Simulation summary

* MgCu2GeSe4 (space group I-42m), (100) surface, 14.3 Å film: PET-OMat-S (machine-learned potential) surface energy γ 0.65 J m⁻²
* SrRh₂SiGe (110) (space group P4/nmm), 8.5 Å film: optB86b-vdW (remark: doubtful: it includes the strain energy of another functional's geometry) surface energy γ 1.29 J m⁻²
* Mg₆Pt₂Ag (101̄0) (space group P3̄m1), 15.9 Å film: HSE12 (remark: doubtful: it includes the strain energy of another functional's geometry) surface energy γ 1.04 J m⁻²
* Au6In2Sn (space group C2/m), (100) surface, 8.7 Å film: BEEF-vdW (remark: doubtful: it includes the strain energy of another functional's geometry) surface energy γ 0.56 J m⁻²
* VW₂GeSi₅ (110) (space group I4mm), 9.0 Å film: rMS-RPBEl (remark: doubtful: it includes the strain energy of another functional's geometry) surface energy γ 2.30 J m⁻²
* MnNi2Ga3 (space group P4/mmm), (101) surface, 10.5 Å film: MACE-MPA-0 (machine-learned potential) surface energy γ 1.48 J m⁻²
* CdZnS₂ (100) (space group Pmn2₁), 5.9 Å film: vdW-DF-C09 (remark: doubtful: it includes the strain energy of another functional's geometry) surface energy γ 0.63 J m⁻²
* Ta₃Se₄ (112̄0) (space group P6₃/m), 10.0 Å film: BLYP (remark: doubtful: it includes the strain energy of another functional's geometry) surface energy γ 1.28 J m⁻²